diffusion of the pair of substitutional Zn and a vacancy on Si sites along the coincidence interface of tetragonal MoSi2(110) with Ti-terminated TiN(111), domain-matched at 4:9 surface unit cells, 0.1° twist, TiN carrying strains of 0.9% and 0.6% by RPBE (remark: the same calculation in r2SCAN missed its lab check; an idealized interface; may be too low, as the bulk's cell is small) -> E_seg relative to the same defect in bulk MoSi2 (negative = bound) -1.59 eV